Crystal & Symmetry & System & Theory & Result \\
\hline
monoclinic CoTi$_2$S$_4$ & C2/m, no. 12 & (201) surface, S termination above Ti, S and Co & DFT-r2SCAN & Co magnetic moment (topmost sites, within atomic spheres) 1.76 μ_B \\
tetragonal BaFe$_2$P$_2$ & I4/mmm, no. 139 & (101) surface, half a plane of Ba termination above Fe & DFT-r2SCAN & Fe magnetic moment (topmost sites, within atomic spheres) 2.57 μ_B \\
monoclinic AgZnNiF$_6$ & C2/c, no. 15 & (10-2) surface, F termination above 2 F, F, AgZnNi and 2 F & r²SCAN+U & Ni magnetic moment (topmost sites, within atomic spheres) 1.62 μ_B; Ag magnetic moment (topmost sites, within atomic spheres) 0.45 μ_B \\
MnSc2O4 & Fd-3m & (110) surface, ending in half a plane of O over half a plane of Sc, half a plane of O and MnScO2 & r²SCAN+U & Mn magnetic moment (topmost sites, within atomic spheres) 3.96 μ_B \\